First-principles data

1. gaseous MgHEt, name: ethylhydridomagnesium: ωB97X-D3(BJ) Hirshfeld atomic charge of Mg 0.59 e, Hirshfeld charge on the terminal H atom bonded to the central Mg -0.26 e, sum of Hirshfeld atomic charges over the CH2CH3 ligand -0.32 e
2. gaseous MgF(NH2), name: amidofluoromagnesium: ωB97X-D3(BJ) Hirshfeld atomic charge of Mg 0.79 e, Hirshfeld atomic charge of F -0.45 e, net Hirshfeld charge on the amido (NH2) group -0.34 e
3. gaseous Mg(NH2)(OtBu)⁻, doublet, anion of: amido(tert-butoxo)magnesium: ωB97X-D3(BJ) Hirshfeld atomic charge of Mg 0.03 e, net Hirshfeld charge on the amido (NH2) group -0.46 e, Hirshfeld charge on the tert-butoxide ligand -0.56 e, Hirshfeld spin population ρ_spin(Mg) 0.90, Hirshfeld ρ_spin(NH2) 0.06, Hirshfeld spin density on the OtBu ligand 0.04
4. gaseous Mg(OMe)2⁺, doublet, cation of: dimethoxomagnesium: ωB97X-D3(BJ) Hirshfeld atomic charge of Mg 0.99 e, q_min (Hirshfeld, one OMe ligand) -0.33 e, highest charge on one methoxido ligand from Hirshfeld population analysis 0.34 e, Hirshfeld spin population ρ_spin(Mg) 0.02, minimum Hirshfeld spin on an individual OCH₃ fragment 0.00, maximum spin population on one MeO ligand (Hirshfeld) 0.97
5. gaseous MgH(OEt), name: ethoxohydridomagnesium: ωB97X-D3(BJ) Hirshfeld atomic charge of Mg 0.65 e, Hirshfeld charge on the terminal H atom bonded to the central Mg -0.24 e, Hirshfeld partial charge of the ethoxo group -0.41 e
6. gaseous Mg(allyl)⁺, singlet, cation of: (allyl)magnesium: ωB97X-D3(BJ) Hirshfeld atomic charge of Mg 1.00 e, net charge on the allyl group from Hirshfeld population analysis 0.00 e
7. gaseous MgClBr⁻, doublet, anion of: bromochloromagnesium: ωB97X-D3(BJ) Hirshfeld atomic charge of Mg 0.01 e, Hirshfeld atomic charge of Cl -0.50 e, Hirshfeld atomic charge of Br -0.51 e, Hirshfeld spin population ρ_spin(Mg) 0.87, Hirshfeld spin population ρ_spin(Cl) 0.06, Hirshfeld spin population ρ_spin(Br) 0.07
8. gaseous Mg(EtCp)2, name: bis(ethylcyclopentadienyl)magnesium: ωB97X-D3(BJ) Hirshfeld atomic charge of Mg 0.48 e, Hirshfeld charge on each ethylcyclopentadienyl ligand -0.24 e
9. gaseous Mg(OH)(OEt)⁺, doublet, cation of: ethoxo(hydroxo)magnesium: ωB97X-D3(BJ) Hirshfeld atomic charge of Mg 0.97 e, Hirshfeld charge on the OH ligand -0.34 e, Hirshfeld partial charge of the ethoxo group 0.37 e, Hirshfeld spin population ρ_spin(Mg) 0.02, Hirshfeld spin population on the hydroxo ligand 0.00, OEt Hirshfeld spin population 0.98
10. gaseous Mg(NMe2)⁺, triplet, cation of: (dimethylamido)magnesium: ωB97X-D3(BJ) (remark: a ground state's spin is unsure) Hirshfeld atomic charge of Mg 0.65 e, Hirshfeld charge of the dimethylamido group 0.35 e, Hirshfeld spin population ρ_spin(Mg) 0.95, Hirshfeld spin population of the NMe2 group 1.05
11. gaseous Mg(SiH3)2⁻, doublet, anion of: bis(silyl)magnesium: ωB97X-D3(BJ) Hirshfeld atomic charge of Mg -0.02 e, Hirshfeld charge on each silyl ligand -0.49 e, Hirshfeld spin population ρ_spin(Mg) 0.75, Hirshfeld spin population on each silyl ligand 0.12
12. gaseous Mg(NH2)2, name: diamidomagnesium: ωB97X-D3(BJ) Hirshfeld atomic charge of Mg 0.70 e, Hirshfeld partial charge of each amido group -0.35 e
13. gaseous MgCl(NH2)⁺, doublet, cation of: amidochloromagnesium: ωB97X-D3(BJ) Hirshfeld atomic charge of Mg 0.91 e, Hirshfeld atomic charge of Cl -0.27 e, net Hirshfeld charge on the amido (NH2) group 0.36 e, Hirshfeld spin population ρ_spin(Mg) 0.04, Hirshfeld spin population ρ_spin(Cl) 0.00, Hirshfeld ρ_spin(NH2) 0.96
14. gaseous MgCl(NH2)⁻, doublet, anion of: amidochloromagnesium: ωB97X-D3(BJ) Hirshfeld atomic charge of Mg -0.02 e, Hirshfeld atomic charge of Cl -0.52 e, net Hirshfeld charge on the amido (NH2) group -0.46 e, Hirshfeld spin population ρ_spin(Mg) 0.89, Hirshfeld spin population ρ_spin(Cl) 0.05, Hirshfeld ρ_spin(NH2) 0.06
15. gaseous Mg(CF3)Cl, name: chloro(trifluoromethyl)magnesium: ωB97X-D3(BJ) Hirshfeld atomic charge of Mg 0.74 e, Hirshfeld charge on the CF₃ group -0.39 e, Hirshfeld atomic charge of Cl -0.35 e
16. gaseous Mg(EtCp)⁺, singlet, cation of: (ethylcyclopentadienyl)magnesium: ωB97X-D3(BJ) Hirshfeld atomic charge of Mg 0.86 e, total Hirshfeld charge of the C2H5C5H4 fragment 0.15 e
17. gaseous MgEt(NH2)⁻, doublet, anion of: amido(ethyl)magnesium: ωB97X-D3(BJ) Hirshfeld atomic charge of Mg -0.03 e, sum of Hirshfeld atomic charges over the CH2CH3 ligand -0.50 e, net Hirshfeld charge on the amido (NH2) group -0.46 e, Hirshfeld spin population ρ_spin(Mg) 0.83, Hirshfeld-integrated spin density on the ethyl moiety 0.12, Hirshfeld ρ_spin(NH2) 0.06
18. gaseous MgMe2, name: dimethylmagnesium: ωB97X-D3(BJ) Hirshfeld atomic charge of Mg 0.66 e, Hirshfeld partial charge on each Me ligand -0.33 e
19. gaseous Mg(NMe2)(OH)⁻, doublet, anion of: (dimethylamido)(hydroxo)magnesium: ωB97X-D3(BJ) Hirshfeld atomic charge of Mg 0.05 e, Hirshfeld charge of the dimethylamido group -0.57 e, Hirshfeld charge on the OH ligand -0.48 e, Hirshfeld spin population ρ_spin(Mg) 0.84, Hirshfeld spin population of the NMe2 group 0.10, Hirshfeld spin population on the hydroxo ligand 0.06
20. gaseous Mg(OAc)2, name: bis(acetato)magnesium: ωB97X-D3(BJ) Hirshfeld atomic charge of Mg 0.67 e, Hirshfeld charge on each acetato ligand -0.33 e
21. gaseous MgH(iPr)⁺, doublet, cation of: hydrido(isopropyl)magnesium: ωB97X-D3(BJ) Hirshfeld atomic charge of Mg 0.74 e, Hirshfeld charge on the terminal H atom bonded to the central Mg -0.17 e, isopropyl Hirshfeld charge 0.43 e, Hirshfeld spin population ρ_spin(Mg) 0.10, Hirshfeld atomic spin population of the lone hydrogen atom on the central magnesium 0.03, Hirshfeld spin population on the isopropyl ligand 0.87
22. gaseous Mg(SiH3)Cl⁻, doublet, anion of: chloro(silyl)magnesium: ωB97X-D3(BJ) Hirshfeld atomic charge of Mg -0.01 e, q_Hirshfeld(SiH3) -0.49 e, Hirshfeld atomic charge of Cl -0.50 e, Hirshfeld spin population ρ_spin(Mg) 0.80, Hirshfeld-partitioned spin population of the silyl substituent 0.15, Hirshfeld spin population ρ_spin(Cl) 0.05
23. gaseous Mg(NH2)(NEtMe)⁻, doublet, anion of: amido(ethylmethylamido)magnesium: ωB97X-D3(BJ) Hirshfeld atomic charge of Mg 0.04 e, net Hirshfeld charge on the amido (NH2) group -0.47 e, NMeEt ligand charge (Hirshfeld) -0.58 e, Hirshfeld spin population ρ_spin(Mg) 0.83, Hirshfeld ρ_spin(NH2) 0.06, Hirshfeld spin population of the ethylmethylamido group 0.11